First-principles data

At the GGA-PBEsol level, Ti16Nb4C15N (Cm) shows a density of states within about 0.4 eV of the Fermi energy of 0.378 states/eV per atom.

At the rVV10 level, a neutral Mo vacancy (site 2 of 2) in Mo3VTe8 (Imm2) (24-atom cell) shows a density of states within about 0.4 eV of the Fermi energy of 0.476 states/eV per atom, a spin polarization around the Fermi energy of 3.28 %, a total spin moment per cell of 0.361 μB and a largest single-site spin moment (m_max) of 0.264 μB.

At the HSE level, Ir substituting for Fe (next to 2 Fe and 6 Si) in Fe2Si (P-3m1) (1 in 24) shows a density of states within about 0.4 eV of the Fermi energy of 0.369 states/eV per atom, a spin polarization around the Fermi energy of -24.83 %, a total spin moment per cell of 51.2 μB and a largest single-site spin moment (m_max) of 3.021 μB.

According to r2SCAN+SOC, an orthorhombic PtIr5Sc6(010) slab (Cmmm) (13.3 Å slab) has a density of states within about 0.2 eV of the Fermi energy of 0.631 states/eV per atom.

According to r2SCAN+SOC, Mg6PtIn2 (P31m) has a density of states within about 0.4 eV of the Fermi energy of 0.339 states/eV per atom.

According to GGA-PBEsol, wolframite-type ScTaO4 (P2/c) has a mean atomic volume of 11.6 A^3/atom.

According to r²SCAN, tetragonal In6YCa (P4/mmm) has a density of states within about 0.4 eV of the Fermi energy of 0.437 states/eV per atom.

At the LDA level, Li2ReBr6 (P-31m) (remark: not the ground state) shows a total magnetic moment per atom of 0.33 μB/atom.

According to r²SCAN, Ca2RuGa3 (P63/mmc) has a unit-cell edge length a of 5.533 Å, a c of 8.667 Å, a density of 5.643 g cm⁻³, an average nearest-neighbour interatomic distance of 2.794 Å and a shortest interatomic distance of 2.644 Å.

According to GGA-PBEsol, Ru substituting for S (site 2 of 3) in HfS3 (P21/m) (16.7% Ru) (remark: doubtful: the moment doesn't fit the electron count, so bands are partly filled on this k-mesh) has a total spin moment per cell of 0.872 μB and a largest single-site spin moment (m_max) of 0.654 μB.

At the HSE level, Hf substituting for Ti in orthorhombic Ta2TiZrN4 (Pmm2) (site fraction 1/4) shows a density of states within about 0.4 eV of the Fermi energy of 0.261 states/eV per atom.

According to PET-MAD-S 1.6 (machine-learned potential), trigonal TaHf5C2 (P3m1) has a Voigt–Reuss–Hill shear modulus of 73.81 GPa, a Young's modulus (Voigt–Reuss–Hill average) of 185.7 GPa, a stiffness matrix element C11 of 256.2 GPa, a stiffness matrix element C12 of 78.15 GPa, a stiffness matrix element C13 of 51.86 GPa and a stiffness matrix element C33 of 273.8 GPa.

According to GGA-PBEsol, a tetragonal Cu3Ag2(100) slab (P4/mmm) (9.8 Å slab) has a surface energy γ of 1.50 J m⁻².

At the SevenNet-l3i5 (machine-learned potential) level, Pb substituting for Sn in orthorhombic Sn2Ca5Sb (Fmmm) (site fraction 1/8) shows an energy of substitution of 0.44 eV.

At the GGA-PBEsol level, rhombohedral GaInPdBa (R3m) shows an E_form of -0.55 eV/atom.

According to r²SCAN, a trigonal Mn2TiO6(10-10) slab (P-31m) (4.1 Å slab) (remark: not the ground state) has a surface energy γ of 2.40 J m⁻².